Task: estimate the r2SCAN+U result for Mo11Ta12MnO48 [Fmmm].
Answer: bulk modulus K 223 GPa

Q: What does r2SCAN+rVV10 give for In7Ni9K2Sb4 [R-3m]?
A: The bulk modulus K is 59 GPa.

Task: estimate the r2SCAN meta-GGA result for Si2ON2 [Ima2].
Answer: bulk modulus K 159 GPa

Task: estimate the r2SCAN+rVV10 result for TiLiO2F [C2/m].
Answer: bulk modulus K 93 GPa

Q: What does r2SCAN meta-GGA give for Al3RuNi2La3 [P-62m]?
A: The bulk modulus K is 77 GPa.

Task: estimate the r2SCAN meta-GGA result for NbAl2N4H2 [P63/mmc].
Answer: bulk modulus K 78 GPa

Q: What does r2SCAN+rVV10 give for SnHfO4 [P2/c]?
A: The bulk modulus K is 199 GPa.

Task: estimate the r2SCAN meta-GGA result for Zr6RhGa2 [P-62m].
Answer: bulk modulus K 115 GPa

Q: What does r2SCAN meta-GGA give for Ga4ZnNi4Co3 [P-3m1]?
A: The bulk modulus K is 171 GPa.

Task: estimate the r2SCAN meta-GGA result for Ta2Hf7C6Te3 [P63/mcm].
Answer: bulk modulus K 182 GPa

Task: estimate the r2SCAN meta-GGA result for Pt7CoFe [P312].
Answer: bulk modulus K 247 GPa

Task: estimate the r2SCAN meta-GGA result for Mg11YCa2Sr3LiN12 [Cm].
Answer: bulk modulus K 109 GPa

Q: What does DFT (PBEsol) give for TaTi2O2N [Amm2]?
A: The bulk modulus K is 253 GPa.

Q: What does r2SCAN meta-GGA give for Ni3Ge5Si [P3m1]?
A: The bulk modulus K is 128 GPa.

Q: What does r2SCAN+rVV10 give for LiSr3AlSb2Se2 [P2/m]?
A: The bulk modulus K is 44 GPa.

Task: estimate the r2SCAN+U result for Fe2O3 [Pbca].
Answer: bulk modulus K 208 GPa
Experimentally, Fe2O3 (hematite, R-3c) has a bulk modulus of 206.6 GPa (298 K, adiabatic).

Q: What does r2SCAN+rVV10 give for ZnCu3ZrSr2K [P3m1]?
A: The bulk modulus K is 25 GPa.

Task: estimate the r2SCAN meta-GGA result for Cu7Pd24InS14 [Cm].
Answer: bulk modulus K 133 GPa

Q: What does r2SCAN meta-GGA give for PtMgSr [P4/nmm]?
A: The bulk modulus K is 52 GPa.

Task: estimate the r2SCAN meta-GGA result for NaKO [P4/nmm].
Answer: bulk modulus K 43 GPa

Q: What does r2SCAN meta-GGA give for BeO [R3m]?
A: The bulk modulus K is 225 GPa.
As measured, BeO (wurtzite, P63mc) has a bulk modulus of 222.83 GPa (298 K, isothermal, Hill average from single-crystal constants, ultrasonic pulse).

Q: What does r2SCAN meta-GGA give for Sn3HfBi4Ba4K4O24 [I4mm]?
A: The bulk modulus K is 135 GPa.

Q: What does r2SCAN+U give for Co12Sr18O35 [P1]?
A: The bulk modulus K is 105 GPa.

Q: What does r2SCAN meta-GGA give for CoCu2In3 [Cmmm]?
A: The bulk modulus K is 94 GPa.